Computed values

[DFT (r2SCAN)] CaHg3Mg8S16Zn4(100) (I-4m2, #119): surface energy = 0.54 J m⁻²
[DFT (LDA)] STi(10-11) (P-6m2, #187): surface energy = 1.89 J m⁻²
[r2SCANh] Ca7O48PbTe8Ti8 (P312, #149): volume per atom = 12.9 Å³ per atom
[DFT (r2SCAN)] Ir5RhV2 (P4/mmm, #123): volume per atom = 13.8 Å³ per atom
[r2SCAN+rVV10] Cl24MnRh7Se36 (P1, #1): density ρ = 4.21 g cm⁻³, E_hull (compound itself excluded from the hull) = 13 meV per atom, atomisation energy per atom = 3.03 eV/atom
[r2SCAN+U] Cd7Cu16NiO32 (I-4, #82): density ρ = 6.70 g cm⁻³, E_hull (compound itself excluded from the hull) = 24 meV per atom
[DFT (r2SCAN)] PtSiZr (Pnma, #62): density ρ = 10.64 g cm⁻³, E_hull (compound itself excluded from the hull) = -119 meV per atom, atomisation energy per atom = 6.57 eV/atom, D(EF) = 0.08 per eV per atom
[r2SCAN+rVV10] AuCsS3Si (C2/m, #12): B0 = 16 GPa
[DFT (r2SCAN)] Al31Sn(111) (Pm-3m, #221): surface energy = 0.85 J m⁻²
[DFT (r2SCAN)] Ni2Sc7Te2 (Imm2, #44) (remark: the magnetic order is undecided): net spin moment = 0.06 μB per atom
[r2SCAN+rVV10] AlTa3 (Cmcm, #63): B0 = 192 GPa
[DFT (r2SCAN)] Ag3In (Fm-3m, #225): net spin moment = 0.00 μB per atom
[DFT (r2SCAN)] Au3K2Pb (Pmma, #51): modulus of rigidity = 9 GPa, Young's modulus = 24 GPa
[DFT (r2SCAN)] Co4Si7Zr4 (I4/mmm, #139): modulus of rigidity = 127 GPa, Young's modulus = 312 GPa
[hybrid DFT (HSE06)] ordered ZrSe1.5S1.5 (Pm, #6): calculated Eg = 1.29 eV
[HSEsol] Ag4In4SbTe16Zn7 (I-4, #82): formation energy per atom = -0.37 eV/atom
[hybrid DFT (HSE06)] CuFeO6Sr2 (Fm-3m, #225): calculated Eg = 0.43 eV
[DFT (r2SCAN)] HgCd2O3 (R-3m): density ρ = 8.68 g cm⁻³, E_hull (compound itself excluded from the hull) = 7 meV per atom, atomisation energy per atom = 2.83 eV/atom
[DFT (r2SCAN)] Ge6Mn6Sc (P6/mmm, #191): B0 = 139 GPa
[DFT (r2SCAN)] GeHgSr (P6_3mc, #186): formation energy per atom = -0.59 eV/atom
[r2SCAN+rVV10] PbTe2 (I4/mcm, #140): B0 = 44 GPa
[DFT (r2SCAN)] CNb3Ni3 (Fd-3m, #227): net spin moment = 0.18 μB per atom
[r2SCAN (on a learned potential's structures, which DFT didn't relax again where its forces were small, with any size correction from that potential's own relaxations)] Sr2Ga2O5 (Pbca) (remark: here with no correction for the supercell's size): hydrogen interstitial migration energy for three-dimensional diffusion = 0.939 eV
[DFT (r2SCAN)] LiGe2N3 (Cmc21): density ρ = 4.83 g cm⁻³, E_hull (compound itself excluded from the hull) = -121 meV per atom, atomisation energy per atom = 4.38 eV/atom